formula & space group & system & functional & remark & result \\
\hline
β-PbF$_{2}$(111) surface & - & ligand transfer F* + SiHCl(CH3)2 → Cl* + SiHF(CH3)2, which hands Cl to a top Pb atom (originally bonded to 7 F), 1.35 nm^2 surface supercell & ωB97M-V//r²SCAN+rVV10 & not checked against measurements; may include a rearrangement of the surface; other bonds change too & reaction energy (from the most strongly bound state found to the separated products) 0.62 eV \\
monoclinic Ga$_{2}$O$_{3}$ & - & Li$_{\mathrm{Ga}}$–Ti$_{\mathrm{Ga}}$ complex, charge +2, spin 3/2, on the Ga site with 4 O at a mean 1.84 Å and the Ga site with 6 O at a mean 2.00 Å, about Cs symmetry, nucleus: Ga with 6 O at 1.93 to 2.05 Å, 2.03 Å from the atom with the most spin, mean of 2 alike & HSE06 & the ground state is unsure; the isotropic part lacks core polarization & principal ⁶⁹Ga hyperfine value (smallest in size) -20.5 MHz; principal ⁶⁹Ga hyperfine value (middle in size) -20.8 MHz; principal ⁶⁹Ga hyperfine value (largest in size) -21.4 MHz \\
a single Pd adatom at an A step (with a square microfacet) of Ir(111) & - & - & transition-state theory on PBEsol with r²SCAN+rVV10's prefactor & the same calculation in r2SCAN+rVV10 missed its lab check on barriers & rate per path of hopping on the terrace (25 °C) 8.3e+08 s⁻¹; rate per path of hopping on the terrace (100 °C) 3.9e+09 s⁻¹; rate per path of hopping on the terrace (250 °C) 2.3e+10 s⁻¹; rate per path of hopping on the terrace (400 °C) 6.2e+10 s⁻¹ \\
reaction Ru(Me-amd)2(CO)2* + O* → Ru(Me-amd)2(CO)* + CO2* on Ru(0001) & - & Me-amd: N,N'-dimethylacetamidinate & harmonic transition-state theory on rev-vdW-DF2 & this method missed its lab check on barriers; the saddle is only one stage's, and another may be higher; a lower path, on which other bonds change too, may exist; the barrier may be far too high, as the path may not begin at the reactant's lowest pose; DFT didn't follow the whole path & log10 of the forward rate constant in s⁻¹ (200 °C, per site at unit coverages) -10.7; log10 of the forward rate constant in s⁻¹ (300 °C, per site at unit coverages) -6.5; log10 of the forward rate constant in s⁻¹ (400 °C, per site at unit coverages) -3.5 \\
silanol-terminated SiO$_{2}$ (α-cristobalite, (101) face) with 4.9 single ≡Si–OH sites per nm² & - & C atom (in C6H18ClInSbSi2; bonded to 3 H and Si; one of 6 alike) of the adsorbed product of the step O-InCl2* + Sb(SiMe3)3 → O-InCl(Sb(SiMe3)2)* + SiMe3Cl (earlier: InCl3 monomer binds at O-H and loses Cl as HCl), θ = 0.61 nm⁻² & HSE06 ΔSCF on r²SCAN+rVV10 geometries & not checked against measurements; the product may have lower forms; less sure, as electrons probably drifted into a level that the hole pulls down & core-level C 1s binding-energy shift (relative to C bonded to 3 H and Si in gaseous Sb(SiMe3)3) 0.22 eV \\
HfO2 & Pca21 & C on O's site next to C on O's site, charge -1, spin 1/2, on the O site with 4 Hf at a mean 2.18 Å and the O site with 4 Hf at a mean 2.18 Å, about C1 symmetry, nucleus: Hf with 6 O at 2.05 to 2.42 Å and 1 C at 2.52 Å, 2.52 Å from the atom with the most spin & HSE06 & hardly checked against measurements for such a metal; the electron may be partly the host's own; the orbital term is left out, and may be large; the isotropic part lacks core polarization & isotropic ¹⁷⁷Hf hyperfine coupling a 51.2 MHz; axial ¹⁷⁷Hf hyperfine coupling b (A∥ = a + 2b) 6.31 MHz \\
ordinary Si–O bond near the interface between the SiO$_{2}$ film and Si$_{0.5}$Ge$_{0.5}$(001) strained to match Si & - & 0.8 Å into the amorphous SiO2 from interface 1, total charge 0, reaction: Si-O + HF → Si-F + H-O & r²SCAN+rVV10 & one path at one site in one model; an end point may not be fully relaxed; not checked against measurements & forward barrier 1.70 eV; reverse barrier 0.40 eV; reaction energy (final less initial state) 1.30 eV \\
o-Hf$_{0.5}$Zr$_{0.5}$O$_{2}$ (Pca2_1) anion-doped with S on 6.25% of the anion sublattice & - & 0 GPa, one Hf$_{16}$Zr$_{16}$O$_{60}$S$_{4}$ quasirandom supercell, spatially uniform +P to −P switching, cross-plane oxygen motion through Pbcm & r²SCAN+rVV10 & not checked against measurements & switching barrier 67.3 meV per formula unit; energy of the reversed state relative to the start, with the dopants left in place 2.1 meV per formula unit; spontaneous polarization (half the charge switched along c) 53.3 μC/cm² \\